DFT results

clean Co(0001), surface Co atom (bonded to 9 Co, and to Ru of the adsorbate; 0.1 Å above the adsorbate-free surface's top heavy atom; one of 2 alike) beside intact adsorbed (benzene)(1,3-cyclohexadiene)ruthenium, surface coverage 1.19 nm⁻² by r²SCAN+rVV10 (remark: partly dissociated, with a bond stretched by over 18%) => shortest bond length Co-Co 2.42 Å, longest bond length Co-Co 2.49 Å, bond length Co-Ru (to the adsorbate) 2.74 Å